DFT results

| formula | space group | theory | remark | energy of mixing from TiO2 and SnO2 in the P42/mnm structure [meV/atom] |
|---|---|---|---|---|
| orthorhombic Ti3SnO8 (titanium tin oxide) | Immm, orthorhombic | r2SCAN | doubtful: the cell and its end members may not have kept one structure | 26.58 |